{"compound": "clean monoclinic WO3(001)", "system": "ordered monolayer of the thiol C7H8S (R-SH → RS* + H*, R = benzyl, H* on a surface anion), 3.69 molecules per nm², 2 per cell", "method": "rev-vdW-DF2", "remark": "protons moved, so the layer isn't quite the equation's product", "average number of molecule–surface bonds [per molecule]": 1, "average S(molecule)–W(surface) bond distance [Å]": 2.81}